DFT results

r2SCAN+D4 predicts that the BiLaO₂Se (010) surface (P2₁/m) (8.1-Å-thick slab) has a VBM depth below vacuum of 4.28 eV.
HSE06 predicts that the Mg₃N₂ (11-20) surface (R-3c) (10.8-Å-thick slab) has a VBM depth below vacuum of 3.29 eV.
WC gives the Ga₅N₂As₂Sb (11-20) surface (R3m) (3.7-Å-thick slab) a VBM depth below vacuum of 5.27 eV.
HSE12+SOC predicts that the AlRbS₂ (110) surface (Ama2) (13.1-Å-thick slab) has a VBM depth below vacuum of 6.20 eV.